FeMnNi2 (Pmmm), (001) in-plane biaxial strain of -1.2% by MEAM (force field) → elastic strain energy 3.168 meV per atom, mean in-plane stress σ_∥ (positive = tensile) -3.688 GPa